We ran DFT (r2SCAN) on interstitial B at the coincidence interface of Si-terminated NiSi2(111) with Ta-terminated WC-type TaN(0001) (one solute atom per 0.88 nm², matched at 7:12 surface cells, rotated by 10.9°, TaN strained by -1% and -1%) (remark: not checked against measurements; an idealized interface, with no sites tried inside the TaN; the fracture surfaces are metastable; the host has moments that may be an artifact; the conductor would break within itself first; a host atom has crossed to the other face) and found that its ΔEFS of an interstitial solute, bulk NiSi2 site to NiSi2 fracture surface (negative if bound) is -3.26 eV.